Computed values

LDA gives RuNiCuAl3 in P4mm an E_form of -0.6 eV per atom.

r2SCAN+D3(BJ) predicts that Sc₂GeO₄ in R-3m, rhombohedral has an E_form of -2.2 eV per atom.

HSE06 gives ZrHfS₂Te₂ in P3m1, trigonal (remark: doubtful: it includes the strain energy of another functional's geometry) an E_form of -1.4 eV per atom.

LDA gives TlAlK₂Te₄ in I-42m, tetragonal an E_form of -0.7 eV per atom.

PET-MAD-S 1.6+D3(BJ) (machine-learned potential) gives ThCdK₂S₄ in P2/m, monoclinic an E_form of -1.8 eV per atom.

PBEsol gives Co₃Rh₃MoTi in P-4m2, tetragonal an E_form of -0.3 eV per atom.

PBEsol predicts that Sc₂SbTe in R3m, rhombohedral has an E_form of -1.1 eV per atom.

PBEsol predicts that Sc3CuRh2Ga3 in P-62m has an E_form of -0.8 eV per atom.

r2SCAN predicts that FePt2Ni in P4/mmm has an E_form of -0.3 eV per atom.

PET-MAD-S 1.6 (machine-learned potential) predicts that Al₃CuPtRu in Amm2, orthorhombic has an E_form of -0.6 eV per atom.

HSE06 predicts that PtNaPS₄ in I4/mcm, tetragonal (remark: doubtful: it includes the strain energy of another functional's geometry) has an E_form of -0.7 eV per atom.

LDA gives NaK₂H₃F₆ in C2/m, monoclinic an E_form of -2.5 eV per atom.